Simulation summary

GGA-PBEsol run on WLiO3 (space group R-3c, No. 167) finished: min. optical phonon freq. at Γ (imag. as negative) = -119.4 cm⁻¹
MACE-MPA-0 (machine-learned potential) run on Al2Nb8C3N3 (space group P-3m1, No. 164) finished: min. optical phonon freq. at Γ (imag. as negative) = 46.44 cm⁻¹
LDA run on osbornite (titanium mononitride), uniaxial [001] strain of -2% finished: min. optical phonon freq. at Γ (imag. as negative) = 542.2 cm⁻¹
r2SCAN+rVV10 run on ordered Sn0.25Ge0.75Se0.5Te0.5 (space group Pm, No. 6) finished: min. optical phonon freq. at Γ (imag. as negative) = 24.63 cm⁻¹
PET-OMAD-S+D3(BJ) (machine-learned potential) run on ordered Sn0.5Ge0.5SSe (space group Pm, No. 6), uniaxial [001] strain of +2.4% finished: min. optical phonon freq. at Γ (imag. as negative) = 78.85 cm⁻¹
MACE-MPA-0 (machine-learned potential) run on In2CuNi3 (space group P-6m2, No. 187) finished: min. optical phonon freq. at Γ (imag. as negative) = -52.80 cm⁻¹
GGA-PBE run on InAlSb2 (space group P3m1) finished: min. optical phonon freq. at Γ (imag. as negative) = 37.48 cm⁻¹
Stillinger-Weber (force field) run on ordered Cd0.5Hg0.5S0.5Se0.5 (space group P3m1, No. 156), uniaxial [11-20] strain of -0.75% finished: min. optical phonon freq. at Γ (imag. as negative) = 67.72 cm⁻¹
GGA-PBEsol run on L12 SnPd3 (space group Pm-3m, No. 221), uniaxial [111] strain of -0.5% finished: min. optical phonon freq. at Γ (imag. as negative) = 112.9 cm⁻¹
GFN1-xTB (tight binding) run on Ge7Si (space group P3m1), +3% biaxial strain in the (0001) plane, other dimensions held finished: min. optical phonon freq. at Γ (imag. as negative) = 44.17 cm⁻¹
SevenNet-0 (machine-learned potential) run on NbTi4N5 (space group R-3m, No. 166) finished: min. optical phonon freq. at Γ (imag. as negative) = 98.83 cm⁻¹
PBE+D3(BJ) run on palladium thiophosphate (space group P-3m1, No. 164), (0001) in-plane biaxial strain of -0.5% finished: min. optical phonon freq. at Γ (imag. as negative) = 79.03 cm⁻¹, mean high-frequency relative permittivity = 7.296, static refractive index n(0) averaged over directions = 2.701
PET-MAD-S 1.6 (machine-learned potential) run on InSc2YN4 (space group P4mm, No. 99), (001) in-plane biaxial strain of -1.5% finished: min. optical phonon freq. at Γ (imag. as negative) = 114.8 cm⁻¹
MACE-MPA-0+D3(BJ) (machine-learned potential) run on Ga5InAs6 (space group P3m1, No. 156), -3% [0001] uniaxial strain, lateral dimensions fixed finished: min. optical phonon freq. at Γ (imag. as negative) = 31.04 cm⁻¹
GFN1-xTB (tight binding) run on 3R-molybdenum(IV) sulfide (space group R3m, No. 160), under biaxial strain of +2.25% in the (0001) plane, other dimensions fixed (remark: doubtful: it relaxed to a cell whose proportions differ from the given one's by over 8%) finished: min. optical phonon freq. at Γ (imag. as negative) = 228.8 cm⁻¹
SevenNet-0 (machine-learned potential) run on Ir3TiO8 (space group P2/m, No. 10) finished: min. optical phonon freq. at Γ (imag. as negative) = -164.7 cm⁻¹
PBE+D3(BJ) run on ordered In0.5Ga0.5S0.25Se0.75 (space group P3m1, No. 156), under biaxial strain of +4.5% in the (0001) plane, other dimensions fixed finished: min. optical phonon freq. at Γ (imag. as negative) = 15.03 cm⁻¹
GGA-PBEsol run on Mg3CTe (space group Pm-3m, No. 221) finished: min. optical phonon freq. at Γ (imag. as negative) = 117.3 cm⁻¹
MACE-MPA-0 (machine-learned potential) run on Ge2PBr, nanosheet, in-plane strain: -1%, biaxial finished: min. optical phonon freq. at Γ (imag. as negative) = -37.98 cm⁻¹
GGA-PBE run on tetragonal hafnium dioxide, (001) in-plane biaxial strain of +1% finished: min. optical phonon freq. at Γ (imag. as negative) = -44.44 cm⁻¹, mean high-frequency relative permittivity = 5.037, static refractive index n(0) averaged over directions = 2.244, Δn (ne − no) = -0.144; vs experiment: unstrained HfO2 (phase not stated): electronic permittivity 4 (from refractive index squared), refractive index 1.95 (infrared)
MACE-MPA-0 (machine-learned potential) run on B2Al2N3P (space group Pm, No. 6) finished: min. optical phonon freq. at Γ (imag. as negative) = 186.6 cm⁻¹
PET-OMAD-S (machine-learned potential) run on CuW (space group P4/mmm, No. 123), under biaxial strain of -3% in the (001) plane, other dimensions fixed finished: min. optical phonon freq. at Γ (imag. as negative) = 161.2 cm⁻¹
MACE-MPA-0 (machine-learned potential) run on NbTiS4 (space group P-4m2, No. 115) finished: min. optical phonon freq. at Γ (imag. as negative) = 51.21 cm⁻¹
MACE-MPA-0 (machine-learned potential) run on YGa4InN6 (space group P3m1, No. 156) finished: min. optical phonon freq. at Γ (imag. as negative) = 18.28 cm⁻¹
RPBE run on ordered InSb0.5As0.5 (space group P3m1, No. 156) finished: min. optical phonon freq. at Γ (imag. as negative) = 29.62 cm⁻¹
Stillinger-Weber (force field) run on ZnHg2S2Se (space group P3m1, No. 156) finished: min. optical phonon freq. at Γ (imag. as negative) = 45.70 cm⁻¹
PET-OMAD-S (machine-learned potential) run on KLiH2S2 (space group P-4m2), at 12 GPa finished: min. optical phonon freq. at Γ (imag. as negative) = -586.0 cm⁻¹
SevenNet-l3i5 (machine-learned potential) run on KAg2Cl3 (space group Immm), on the lattice of KNa2Cl3 finished: min. optical phonon freq. at Γ (imag. as negative) = -89.95 cm⁻¹
PBE+D3(BJ) run on 1T-hafnium disulphide, (0001) in-plane biaxial strain of -1.5% finished: min. optical phonon freq. at Γ (imag. as negative) = 153.5 cm⁻¹, mean high-frequency relative permittivity = 9.586, static refractive index n(0) averaged over directions = 3.096; vs experiment: unstrained HfS2 (CdI2 type, P-3m1): electronic permittivity 5.3 (in the basal plane, 298 K, infrared reflectance); unstrained HfS2 (P-3m1): refractive index 2.49
GGA-PBE run on PdCs2C2 (space group P-3m1, No. 164), at 0.5 GPa finished: min. optical phonon freq. at Γ (imag. as negative) = 26.57 cm⁻¹
SevenNet-l3i5 (machine-learned potential) run on ordered In0.25Ga0.75N (space group P-4m2, No. 115), (001) in-plane biaxial strain of +2.4% finished: min. optical phonon freq. at Γ (imag. as negative) = 111.7 cm⁻¹
PET-OMAD-S (machine-learned potential) run on Hf8C3N3 (space group C2/m) finished: min. optical phonon freq. at Γ (imag. as negative) = 85.57 cm⁻¹